{"compound": "CrZn2", "space_group": "P63/mmc", "method": "r²SCAN", "cell volume per atom [Å^3/atom]": 14.2}
{"compound": "IrI2Br2", "space_group": "P-1", "method": "r2SCAN+rVV10", "cell volume per atom [Å^3/atom]": 30.1}
{"compound": "Ti15MnC13", "space_group": "No. 160", "system": "double counting: fixed, bands: r2scan, kelvin: 600", "method": "r2SCAN+DMFT at 600 K with a fixed double counting, paramagnetic", "paramagnetic DMFT band gap [eV]": 0.0, "largest long-time local moment (z component, paramagnetic DMFT) [μ_B]": 1.68, "maximum instantaneous local moment along a single axis (DMFT) [μ_B]": 2.49}
{"compound": "Pd2S", "space_group": "No. 115", "system": "without spin polarization", "method": "r2SCAN+rVV10", "formation energy from the elements [eV/atom]": -0.16}